{"compound": "ordered Hf0.25Zr0.25Ti0.5N", "space_group": "I4/mmm", "system": "Hf-site Ta, 1/4 substitution", "method": "PBE", "remark": "doubtful: it includes the strain energy of another functional's geometry", "substitutional energy [eV]": 1.44}
{"compound": "wurtzite cadmium(II) telluride", "system": "(11-20) surface, 14.0 Å thick film", "method": "PBE", "EA [eV]": 4.06, "expt.": "CdTe (zinc blende, F-43m): electron affinity = 4.28 eV (300 K)"}
{"compound": "Al5InSb6", "space_group": "C222", "system": "neutral H interstitial, supercell size: 24 atoms", "method": "PBEsol", "calculated maximum bandgap in the neighbourhood of the Fermi energy [eV]": 0.835, "calculated occupied-unoccupied gap [eV]": 0.000}
{"compound": "In3Sb3SeS8", "space_group": "Cm", "method": "PBE+D3", "electron effective mass m* [mₑ]": 0.33}
{"compound": "MgTiSnO5", "space_group": "Cmc21", "method": "SevenNet-l3i5 (machine-learned potential)", "B_0 [GPa]": 142}
{"compound": "WSSe", "space_group": "R3m", "system": "sheet, 1 layer", "method": "PET-OMat-S+D3(BJ) (machine-learned potential)", "energy of cleavage [J/m²]": 0.54}
{"compound": "CuPt-ordered Ga2PAs", "space_group": "R3m", "system": "(11-20) surface, 5.9 Å film", "method": "LDA", "ionization potential (IP) [eV]": 5.39}
{"compound": "titanium monosilicide", "space_group": "Cmmm", "system": "(010) surface, 12.3 Å thick film", "method": "PBEsol", "WF [eV]": 3.67}
{"compound": "rutile iridium(IV) oxide", "system": "O-site F, 1/16 substitution", "method": "PBE", "a-axis length [Å]": 4.561, "cell length c [Å]": 3.199, "mean distance between the dopant and its 3 nearest neighbours [Å]": 2.104, "atomic volume change ΔΩ/Ω_0 [%]": 1.180}
{"compound": "PbSrGe2O6", "space_group": "P4/mmm", "method": "PBE+D3", "calculated E_gap [eV]": 0.00}
{"compound": "ordered Hf0.75Zr0.25S2", "space_group": "P2/m", "system": "ultrathin sheet, 2L", "method": "HSE06@PBE", "ionization potential (IP) [eV]": 6.88}
{"compound": "chalcopyrite CuGaSe2", "space_group": "I-42d", "system": "(110) surface, 6.0 Å film", "method": "r2SCAN+D3(BJ)", "EA [eV]": 4.59, "expt.": "CuGaSe2 (I-42d): electron affinity = 4 eV"}